crystal	space group	functional	result
Y₄SiBi₃	I4/mmm	r2SCAN meta-GGA	magnetic moment 0.0 μ_B/atom
Sr3ZnSb2O9	P-3m1	r2SCAN meta-GGA	formation energy from the elements -2.3 eV per atom
KW₂O₆	P4/mmm	PBEsol, at 300 K with vibrations	mean atomic volume at T = 300 K from the PBEsol functional with lattice vibrations 12.84 Å³ per atom
τ-manganese aluminum	-	r2SCAN meta-GGA	rigidity modulus 83 GPa; modulus of elasticity 193 GPa
chalcopyrite MgSnP₂	-	r2SCAN, of the electrons alone	refractive index 2.852; optical birefringence 0.102
ZnBe₄S₅	P2₁	HSE06 hybrid DFT	volume 15 Å³ per atom
SrAl₂H₂	P3̄m1	GGA-PBEsol	intrinsic (phonon-limited) resistivity along the easy transport direction at 300 K 24.94 uOhm cm; maximum-to-minimum directional resistivity ratio 1.09; phonon-limited electrical resistivity at 77 K from the Ziman formula 3.33 uOhm cm; phonon-limited (1/ρ)(dρ/dT) at T = 300 K 0.399 % per K; electron momentum relaxation time at 300 K (Drude model) 63.0 fs; DFT-PBEsol intraband plasma frequency 1.74 eV
LiMoIr₈	P4/m	r2SCAN meta-GGA	magnetic moment 0.0 μ_B/atom